First-principles data

Compound  Space group  Theory  Remark  Result
I4/mcm Mo2B(001) on Fm-3m K2Te(110)  -  r2SCAN+rVV10  -  shortest distance across 2.85 Å; interface dipole 3.04 eV
MgTe2(110)/Ga2AsP(100) [zincblende (110)] heterojunction  -  r2SCAN+rVV10 with HSE06 band edges  -  valence offset (film less substrate) -0.292 eV; conduction offset (film less substrate) -0.309 eV
amorphous Ta0.8La0.2O2.3 on 4H-SiC  -  r2SCAN with hybrid band edges  a learned potential made the glass  hole barrier 2.09 eV
RuO2(101)/Pr2O2Se(0001) interface  -  r2SCAN+rVV10  -  shortest distance across 1.98 Å; interface dipole 1.18 eV
WTe2(001)/LaYO3(001) interface  -  r2SCAN+rVV10  -  shortest distance across 3.26 Å; interface dipole 0.0225 eV
BN/WTeS heterobilayer  -  r2SCAN+rVV10 with HSE06 band edges  -  electron barrier from the lower sheet into the upper 3.35 eV
SnHf  P2_13  r2SCAN  -  formation energy -0.29 eV per atom
MoSi2N4/MoSSe heterobilayer  -  HSE06 with r2SCAN's spin-orbit shift  -  calculated lower sheet's gap 1.94 eV; calculated upper sheet's gap 2.40 eV
I4/mmm Ba2ZnN2(001) on Fm-3m MgO(100), fit 2  -  r2SCAN+rVV10  -  work of separation 0.558 J/m²; shortest distance across 2.18 Å; interface dipole -1.57 eV
HfRu(110)/Ge(110) interface  -  r2SCAN+rVV10  -  shortest distance across 2.51 Å; interface dipole -0.191 eV
I41/amd TbAsO4(110) on Pmc21 InGaN2(100) [wurtzite (11-20)]  -  r2SCAN+rVV10  -  work of separation 0.817 J/m²; shortest distance across 1.90 Å; interface dipole 0.332 eV
CuAl(11-2)/NiAs(10-10) interface  -  r2SCAN+rVV10  -  work of separation 1.99 J/m²; shortest distance across 2.39 Å; contact potential -0.708 eV